With transition-state theory on ωB97M-V//r2SCAN+rVV10, we obtain for the reaction O-H* + SnCl4 → O-SnCl3* + HCl on a-SiO2 (4.1 OH/nm²) (1.45 nm² slab cell, gas phase at 10 Pa) (remark: r2SCAN+rVV10 missed its lab check on sticking probabilities; a lower path may exist; one patch of a glass that a learned potential made; the slab has a lower form) a log10 of the net rate per site in s⁻¹ at 150 °C, ignoring competing reactions of -1.7, a log10 of the net rate per site in s⁻¹ at 250 °C, ignoring competing reactions of -1.5, a log10 of the net rate per site in s⁻¹ at 350 °C, ignoring competing reactions of -1.3 and a log10 of the net rate per site in s⁻¹ at 450 °C, ignoring competing reactions of -1.2. With transition-state theory on r2SCAN+rVV10, we obtain for the reaction Mo(NtBu)2(NMe2)2 → Mo(NtBu)(NMe2)2* + NtBu* (Mo(NtBu)2(NMe2)2 = bis(tert-butylimido)bis(dimethylamido)molybdenum) at a full inhibitor layer of (dimethylamino)trimethylsilane (bound by SiMe3(NMe2) → SiC5H14N* + ½ H2; 2.0 per nm²) on bare W(110) (1.48 nm² cell, gas at 10 Pa) (remark: not checked against measurements; from a constrained structure, not a true saddle; its electronic state is in doubt; the final products' energy is unknown; the inhibitors move aside, over an unknown barrier; with estimated vibrations) a log10 of the net rate per site in s⁻¹ at 150 °C, ignoring competing reactions of -63.6, a log10 of the net rate per site in s⁻¹ at 250 °C, ignoring competing reactions of -52.7 and a log10 of the net rate per site in s⁻¹ at 350 °C, ignoring competing reactions of -45.3. Calculations on the reaction Hf(NMe2)4 → C8H23HfN4* + H* (by C-H scission; Hf(NMe2)4 = tetrakis(dimethylamido)hafnium) at a full inhibitor layer of ethanol (bound by EtOH → C2H5O* + ½ H2; 5.7 per nm²), less one molecule per cell, on clean Ru(0001) (1.57 nm² slab cell, gas phase at 10 Pa) with transition-state theory on rev-vdW-DF2//r2SCAN+rVV10 (remark: not checked against measurements; an unconfirmed saddle; assumes that the H is carried off; the inhibitors move aside, over an unknown barrier; with estimated vibrations) yield a log10 of the net rate per site in s⁻¹ at 150 °C, ignoring competing reactions of -9.3, a log10 of the net rate per site in s⁻¹ at 250 °C, ignoring competing reactions of -8.8 and a log10 of the net rate per site in s⁻¹ at 350 °C, ignoring competing reactions of -8.5. Calculations on the reaction N-H* + hexyne → N-(hexyne·H)* (hexyne = 3-hexyne) on amorphous Si3N4 with 4.3×10¹⁴ cm⁻² NH2 and 4.3×10¹⁴ cm⁻² NH (1.16 nm² slab cell, gas phase at 10 Pa) with transition-state theory on r2SCAN+rVV10 (remark: this method missed its lab check on sticking probabilities; its edge-sharing tetrahedra may be unusually reactive; one patch of a glass that a learned potential made; the slab has a lower form) yield a log10 of the net rate per site in s⁻¹ at 150 °C, ignoring competing reactions of -16.0, a log10 of the net rate per site in s⁻¹ at 250 °C, ignoring competing reactions of -13.3, a log10 of the net rate per site in s⁻¹ at 350 °C, ignoring competing reactions of -11.4 and a log10 of the net rate per site in s⁻¹ at 450 °C, ignoring competing reactions of -10.0. With transition-state theory on r2SCAN+rVV10, we obtain for the reaction O-H* + Hf(NEtMe)4 → O-Hf(NEtMe)3* + HNEtMe (Hf(NEtMe)4 = tetrakis(ethylmethylamido)hafnium) at a full inhibitor layer of butylphosphonic acid (bound by BuPO3H2 + OH* → PC4H10O3* + H2O; 3.3 per nm²), less one molecule per cell, on a-HfO2 (6.7 OH/nm²) (1.19 nm² slab cell, gas phase at 10 Pa) (remark: not checked against measurements; one patch of a glass that a learned potential made; with estimated vibrations) a log10 of the net rate per site in s⁻¹ at 150 °C, ignoring competing reactions of 2.3, a log10 of the net rate per site in s⁻¹ at 250 °C, ignoring competing reactions of 0.6 and a log10 of the net rate per site in s⁻¹ at 350 °C, ignoring competing reactions of -0.7. Calculations on the reaction Hf(NMe2)4 → C8H23HfN4* + H* (by C-H scission; Hf(NMe2)4 = tetrakis(dimethylamido)hafnium) at a full inhibitor layer of ethanol (bound by EtOH → C2H5O* + ½ H2; 4.7 per nm²), less one molecule per cell, on clean Cu(111) (1.48 nm² slab cell, gas phase at 10 Pa) with transition-state theory on optB88-vdW//r2SCAN+rVV10 (remark: not checked against measurements; assumes that the H is carried off; from a constrained structure, not a true saddle; the inhibitors move aside, over an unknown barrier; with estimated vibrations) yield a log10 of the net rate per site in s⁻¹ at 150 °C, ignoring competing reactions of -9.5, a log10 of the net rate per site in s⁻¹ at 250 °C, ignoring competing reactions of -8.8 and a log10 of the net rate per site in s⁻¹ at 350 °C, ignoring competing reactions of -8.2. With transition-state theory on rev-vdW-DF2//r2SCAN+rVV10, we obtain for the reaction AlMe3 → AlMe2* + Me* (AlMe3 = trimethylaluminium) at a full inhibitor layer of acetic acid (bound by AcOH + OH* → C2H3O2* + H2O; 5.4 per nm²), less one molecule per cell, on a-Al2O3 (7.2 OH/nm²) (1.11 nm² slab cell, gas phase at 10 Pa) (remark: not checked against measurements; from a constrained structure, not a true saddle; one patch of a glass that a learned potential made; other bonds change too; the product can fall back, so it assumes a further step that takes 1 s; the reference layer relaxed to a lower form; the slab has a lower form; with estimated vibrations) a log10 of the net rate per site in s⁻¹ at 150 °C, ignoring competing reactions of -22.0, a log10 of the net rate per site in s⁻¹ at 250 °C, ignoring competing reactions of -20.7 and a log10 of the net rate per site in s⁻¹ at 350 °C, ignoring competing reactions of -19.8. With transition-state theory on optB88-vdW//r2SCAN+rVV10, we obtain for the reaction O-H* + MoCl5 → O-MoCl4* + HCl at a full inhibitor layer of (dimethylamino)trimethylsilane (bound by SiMe3(NMe2) + H* → SiC3H9* + C2H7N; 3.0 per nm²) on hydroxylated monoclinic ZrO2(-111) facet bearing 4.5 bridging OH groups per square nanometer (1.33 nm² slab cell, gas phase at 10 Pa) (remark: not checked against measurements; a surface atom is drawn up, over an unknown barrier; from a constrained structure, not a true saddle; other bonds change too; with estimated vibrations) a log10 of the net rate per site in s⁻¹ at 250 °C, ignoring competing reactions of -20.4, a log10 of the net rate per site in s⁻¹ at 400 °C, ignoring competing reactions of -15.9 and a log10 of the net rate per site in s⁻¹ at 550 °C, ignoring competing reactions of -13.0.